Simulation summary

Formula & System & Theory & Remark & Bader partial charge on that oxygen [e] \\
\hline
oxygen interstitial (O_i) in a-In-Ga-Zn-O with In:Ga:Zn = 1:1:2 & charge -1, with O bonded to Zn at 1.96 Å, Zn at 1.97 Å, Zn at 2.09 Å, Zn at 2.43 Å & r2SCAN & a learned potential made the glass & -1.15 \\